DFT results

Formula  Case  Method  Remark  Binding energy of the Ni 2p3/2 photoemission line (zero at the Fermi level, calibrated using one measured line) [eV]
bare, unpassivated NiSi(010) (space group No. 62, Pnma setting, b shortest)  surface Ni atom (bonded to 6 Si, and to W of the adsorbate; 1.3 Å below the adsorbate-free surface's top heavy atom) beside intact adsorbed WCl5, at a coverage of 0.89/nm²  PBEsol ΔSCF on r2SCAN+rVV10 geometries  its lab check passed, but had no case like this; the thin slab distorts; the surface is metastable, as it has a lower form; its calibration, in a metal, may not carry over; at best metastable, as a reacted form is lower  853.27